[MS-PBEl] Ni7Co2MoW2 in C2/m, -4.5% biaxial strain in the (010) plane: near-Fermi-level density of states (DOS, window half-width ≈ 0.4 eV) = 0.955 states/eV per atom
[DFT (r2SCAN)] Pd2Co in Pnma: near-Fermi-level density of states (DOS, window half-width ≈ 0.4 eV) = 0.846 states/eV per atom, degree of spin polarisation around E_F = -64.22 %, maximum site-projected spin moment = 2.213 μ_B
[HSE03] NiPt7Ge4 in C2/m: near-Fermi-level density of states (DOS, window half-width ≈ 0.4 eV) = 0.276 states/eV per atom
[OFR2] ordered In0.5Ga0.5As in Imma: near-Fermi-level density of states (DOS, window half-width ≈ 0.4 eV) = 0.548 states/eV per atom
[DFT (PBEsol)] GaFeMn14 in Amm2 (remark: doubtful): near-Fermi-level density of states (DOS, window half-width ≈ 0.4 eV) = 1.354 states/eV per atom, degree of spin polarisation around E_F = 2.06 %, maximum site-projected spin moment = 0.995 μ_B
[DFT (PBEsol)] Fe2Si in P4/mmm, spins alternating (110) planes: near-Fermi-level density of states (DOS, window half-width ≈ 0.4 eV) = 0.715 states/eV per atom, maximum site-projected spin moment = 2.502 μ_B, energy relative to the ferromagnetically initialized state = 22.13 meV per Fe atom
[BEEF-vdW] Pt9Pd3Sc2Mg2 in I4/mmm: near-Fermi-level density of states (DOS, window half-width ≈ 0.4 eV) = 0.799 states/eV per atom
[DFT (PBEsol)] Co8Mo3Ti in P3m1: near-Fermi-level density of states (DOS, window half-width ≈ 0.4 eV) = 1.541 states/eV per atom, degree of spin polarisation around E_F = -2.84 %, maximum site-projected spin moment = 0.287 μ_B
[DFT (PBEsol)] Sc3In3SnSe8 in R-3m, at 4 GPa: near-Fermi-level density of states (DOS, window half-width ≈ 0.4 eV) = 0.281 states/eV per atom
[r2SCAN+D3(BJ)] Sb4Se3 in R-3m: near-Fermi-level density of states (DOS, window half-width ≈ 0.4 eV) = 0.100 states/eV per atom
[optB88-vdW] Ni2Y7TeSe in Imm2: near-Fermi-level density of states (DOS, window half-width ≈ 0.4 eV) = 0.948 states/eV per atom
[PBEsol+D3(BJ)] InCuSbS4 in Imma: near-Fermi-level density of states (DOS, window half-width ≈ 0.4 eV) = 0.304 states/eV per atom
[DFT (PBEsol)] ScTi3Bi2P2 in P-3m1, P3m1 order with 2% unlike pairs (remark: doubtful: a label or description may not fit the structure that was computed): near-Fermi-level density of states (DOS, window half-width ≈ 0.4 eV) = 0.591 states/eV per atom, energy difference ΔE with respect to the P3m1 arrangement having 24% dissimilar-atom pairs = -7.828 meV per atom
[DFT (PBEsol)] Cu6Ca2P5 in I4/mmm, -1.6% biaxial strain in the (001) plane: near-Fermi-level density of states (DOS, window half-width ≈ 0.4 eV) = 0.209 states/eV per atom, energy relative to the unstrained structure = 4.513 meV per atom, average in-plane stress (tensile positive) = -2.900 GPa
[OFR2] AlGa6AsSb6 in R3m, at 1 GPa: near-Fermi-level density of states (DOS, window half-width ≈ 0.4 eV) = 0.052 states/eV per atom
[r2SCAN+rVV10] Zr3MoSe6Te2 in P3m1, at 4.5 GPa: near-Fermi-level density of states (DOS, window half-width ≈ 0.4 eV) = 0.312 states/eV per atom
[AM05] ZnPtMnTi in I-4m2: near-Fermi-level density of states (DOS, window half-width ≈ 0.4 eV) = 0.984 states/eV per atom, maximum site-projected spin moment = 2.548 μ_B
[vdW-DF-C09] Cu7Pt5 in Cm, +3% biaxial strain in the (001) plane, other dimensions held: near-Fermi-level density of states (DOS, window half-width ≈ 0.4 eV) = 0.690 states/eV per atom
[hybrid DFT (HSE06)] MoTaSi2C4 in P3m1: near-Fermi-level density of states (DOS, window half-width ≈ 0.4 eV) = 0.292 states/eV per atom
[OFR2] Ti3WO8 in Immm (remark: doubtful: the average over energy may be far from the value at the Fermi level itself, and can even change the other way): near-Fermi-level density of states (DOS, window half-width ≈ 0.4 eV) = 0.454 states/eV per atom
[DFT (r2SCAN)] CoNi6Si7 in P4/mmm, on the lattice of Ru6CoSi7: near-Fermi-level density of states (DOS, window half-width ≈ 0.4 eV) = 0.427 states/eV per atom
[optB86b-vdW] Ir4Ru5Nb3 in Pmmm: near-Fermi-level density of states (DOS, window half-width ≈ 0.4 eV) = 0.854 states/eV per atom
[DFT (r2SCAN)] CoFeCr10 in I4/mmm (remark: doubtful): near-Fermi-level density of states (DOS, window half-width ≈ 0.4 eV) = 0.587 states/eV per atom, degree of spin polarisation around E_F = 66.81 %, maximum site-projected spin moment = 2.055 μ_B
[DFT-LDA] Ni5Co4Mn3 in Pmm2: near-Fermi-level density of states (DOS, window half-width ≈ 0.4 eV) = 1.469 states/eV per atom, degree of spin polarisation around E_F = 32.64 %, maximum site-projected spin moment = 2.483 μ_B
[rev-vdW-DF2] W3Zr3C5 in Cm, +1% biaxial strain in the (001) plane: near-Fermi-level density of states (DOS, window half-width ≈ 0.4 eV) = 0.379 states/eV per atom, energy relative to the unstrained structure = 3.300 meV per atom, average in-plane stress (tensile positive) = 4.287 GPa
[DFT (PBEsol)] SnIn2FeO6 in R-3, no spin: near-Fermi-level density of states (DOS, window half-width ≈ 0.4 eV) = 0.581 states/eV per atom, energy relative to the ferromagnetically initialized state = 488.5 meV per Fe atom
[DFT-LDA] CrSn2Te2F2 in P-4m2 (remark: not the ground state): near-Fermi-level density of states (DOS, window half-width ≈ 0.4 eV) = 0.560 states/eV per atom, maximum site-projected spin moment = 3.983 μ_B
[DFT (r2SCAN)] Sn3Si3C4Ge2 in Cm, -1.6% biaxial strain in the (001) plane: near-Fermi-level density of states (DOS, window half-width ≈ 0.4 eV) = 0.128 states/eV per atom, energy relative to the unstrained structure = 6.654 meV per atom, average in-plane stress (tensile positive) = -3.734 GPa
[hybrid DFT (HSE06)] Ag3Ba2YO6 in P4/mmm, at 4 GPa: near-Fermi-level density of states (DOS, window half-width ≈ 0.4 eV) = 0.082 states/eV per atom
[DFT (r2SCAN)] Ni9BiSb2O3 in P-3m1, +2.4% shear strain between [0001] and [1-100]: near-Fermi-level density of states (DOS, window half-width ≈ 0.4 eV) = 0.677 states/eV per atom, energy relative to the unstrained structure = 0.632 meV per atom, shear stress τ = 0.654 GPa
[DFT-LDA] Zr2Mo2S5Te3 in P3m1: near-Fermi-level density of states (DOS, window half-width ≈ 0.4 eV) = 0.420 states/eV per atom
[SCAN] Pb6GeSi5 in P3m1: near-Fermi-level density of states (DOS, window half-width ≈ 0.4 eV) = 0.284 states/eV per atom